{"compound": "zinc blende InP", "space_group": "F-43m", "system": "indium vacancy defect (v(In)), charge -3, atom: P with 3 In at 2.53 Å, 2.2 Å from the defect", "method": "DFT (r2SCAN)", "net Bader charge on P in the ground state [e]": -0.65, "Bader charge difference Δq of P (defective minus pristine crystal) [e]": 0.17}